DFT results

| formula | symmetry | theory | colour CIELAB (L*) | colour CIELAB (a*) | colour CIELAB (b*) | colour CIELAB (C*) |
|---|---|---|---|---|---|---|
| cubic Rh2FeAl | Fm-3m, No. 225 | r²SCAN | 79 | -2 | 0.00 | 2 |
| Ni8GeP2 | Immm | r²SCAN | 79 | 1 | 9 | 9 |
| cubic SrMgPt4 | F-43m, No. 216 | r²SCAN | 80 | 1 | 1 | 2 |
| tetragonal Mg2Ni | I4/mcm, No. 140 | r²SCAN | 79 | 7 | -7 | 10 |
| YPt2In3 | P6/mmm | r²SCAN | 74 | -3 | 2 | 4 |
| orthorhombic RuAuAl2 | Cmmm, No. 65 | r²SCAN | 72 | 9 | 9 | 12 |
| tetragonal Sc2Au2Ga | P4/mbm, No. 127 | r²SCAN | 78 | 2 | -2 | 3 |
| tetragonal Mn2CoNi | P4/mmm, No. 123 | r²SCAN | 74 | 2 | -1 | 2 |
| orthorhombic Ca4Pt | Cmce, No. 64 | r2SCAN+rVV10 | 85 | 0.00 | 6 | 6 |
| La2Ni4GaAs3 | P-4m2 | r²SCAN | 73 | -1 | 4 | 4 |
| cubic Mo3Ru | Pm-3n, No. 223 | r²SCAN | 86 | 0.00 | 2 | 2 |
| tetragonal In15Bi4Sb | P4/mmm, No. 123 | r2SCAN+rVV10 | 92 | 2 | 1 | 2 |
| rhombohedral Mn3Fe2 | R-3m, No. 166 | r²SCAN | 78 | 5 | 3 | 6 |
| orthorhombic SrMgAgAl2 | Imm2, No. 44 | r²SCAN | 82 | -2 | 3 | 4 |
| Ba2IrPt3Sb4 | P-4m2 | r²SCAN | 73 | 0.00 | 9 | 9 |
| orthorhombic LaNi2ZnAl4 | Immm, No. 71 | r²SCAN | 77 | -2 | -2 | 2 |
| monoclinic Zn5Ga4Al2 | C2/m, No. 12 | r²SCAN | 93 | 0.00 | -1 | 1 |
| NiAuZn2 | I4/mmm | r²SCAN | 76 | 7 | -4 | 8 |
| hexagonal NaLaGa4 | P-6m2, No. 187 | r²SCAN | 83 | 2 | 0.00 | 2 |
| orthorhombic LaGeBi | Cmcm, No. 63 | r2SCAN+rVV10 | 75 | 4 | -1 | 4 |
| tetragonal Zr5Zn4In | P4/mmm, No. 123 | r²SCAN | 79 | -1 | 1 | 2 |
| tetragonal RhZnAl2 | I-4m2, No. 119 | r²SCAN | 73 | 2 | 2 | 3 |
| Pd8BAs2 | C2/m | r²SCAN | 77 | 1 | 4 | 4 |
| orthorhombic Y2PdPtIn4 | Amm2, No. 38 | r²SCAN | 78 | 2 | 2 | 2 |
| CaPtGe | P21/c | r²SCAN | 76 | 2 | 3 | 3 |
| tetragonal Ti2WAu | P4/mmm, No. 123 | r²SCAN | 81 | -2 | 4 | 5 |
| Mo3B2 | P4/mbm | r²SCAN | 81 | 3 | 8 | 8 |
| trigonal LaYAu2Si2 | P-3m1, No. 164 | r²SCAN | 72 | 7 | 8 | 11 |
| hexagonal LuNbB4 | P6/mmm, No. 191 | r²SCAN | 78 | 0.00 | 3 | 3 |
| CaAu2Al5 | Immm | r²SCAN | 82 | -2 | -3 | 3 |
| tetragonal TiPdPtCu | I-4m2, No. 119 | r²SCAN | 80 | -1 | 3 | 3 |
| tetragonal Pd3InAl2 | P4/mmm, No. 123 | r²SCAN | 71 | 16 | 6 | 18 |